Simulation summary

Calculations on Pd2Zn3In (P6/mmm) with r2SCAN yield a field gradient Vzz (Pd) of 1.30 ×10²¹ V/m², a field gradient's asymmetry (Pd) of 0.00, a quadrupole coupling size (Pd) of 20.7 MHz, a highest NQR line (Pd) of 6.21 MHz, a field gradient Vzz (Zn) of 8.34 ×10²¹ V/m² and a field gradient's asymmetry (Zn) of 0.04.